DFT results

| Compound | Symmetry | Theory | Calculated minimum vertical gap between the valence and conduction bands [eV] |
|---|---|---|---|
| orthorhombic Pt3Rb2Se4 | Fmmm, No. 69 | HSE06 | 2.13 |
| LuF3 | P63/m | HSE06 | 10.60 |